First-principles data

* Sr3VBr8 in C222: r²SCAN+U+rVV10 shifted to the HSE06 gap refractive index at 589 nm (along a) 1.72, refractive index at 589 nm (along b) 1.73, refractive index at 589 nm (along c) 1.74
* TeS2 (tellurium disulfide) in Pbcn: r²SCAN+rVV10 shifted to the HSE06 gap refractive index at 589 nm (along a) 3.46, refractive index at 589 nm (along b) 2.82, refractive index at 589 nm (along c) 4.34
* K2MoF5 in C2/c: r²SCAN+U shifted to the HSE06 gap refractive index at 589 nm (along c) 1.48, refractive index at 589 nm (along b) 1.50, refractive index at 589 nm (perpendicular to the bc plane) 1.50
* C9H12N2O3S in P-1: r²SCAN+rVV10 shifted to the HSE06 gap refractive index at 589 nm (at 43° from b) 1.56, refractive index at 589 nm (at 36° from a) 1.78, refractive index at 589 nm (nearly perpendicular to the ab plane) 2.03
* RbIn2AcBr6 in R3: r²SCAN+rVV10 shifted to the HSE06 gap refractive index at 589 nm (across c) 2.04, refractive index at 589 nm (along c) 2.01
* LiEuGaF6 in P-31c: r²SCAN shifted to the HSE06 gap refractive index at 589 nm (across c) 1.48, refractive index at 589 nm (along c) 1.49
* KSr2IrH8 in P-3m1: r²SCAN shifted to the HSE06 gap refractive index at 589 nm (across c) 2.02, refractive index at 589 nm (along c) 2.03
* BaAu2O4 in I41/a: r²SCAN shifted to the HSE06 gap refractive index at 589 nm (across c) 2.34, refractive index at 589 nm (along c) 2.60